Task: estimate the GAM result for CuCo5 (space group P-6m2, no. 187).
Answer: calculated bandgap energy 0.00 eV